Calculated properties

With r2SCAN with HSE06 band edges, we obtain for Bi-site Er in mullite-type Al4Bi2O9 (in the growth that favours it most) a formation energy E_f of the defect with charge 0 for a Fermi level at the top of the valence band of 1.31 eV, a formation energy E_f of the defect with charge -1 for a Fermi level at the top of the valence band of 5.61 eV and a formation energy E_f of the defect with charge -2 for a Fermi level at the top of the valence band of 9.57 eV.